1. corundum (aluminum oxide), yttrium–lanthanum defect pair (Y<sub>Al</sub>–La<sub>Al</sub>), charge -1, spin 1/2, about C1 symmetry, nucleus: O with 2 Al at 1.78 to 1.93 Å, 1 Y at 2.08 Å and 1 La at 2.34 Å, 2.08 Å from the atom with the most spin: r²SCAN on HSE06 geometries (remark: in a test radical the isotropic part was over 25% off the all-electron value) isotropic hyperfine parameter a for ¹⁷O -3.23 MHz, ¹⁷O anisotropic HFCC A<sub>aniso</sub> (A∥ = A<sub>iso</sub> + 2A_aniso) -3.57 MHz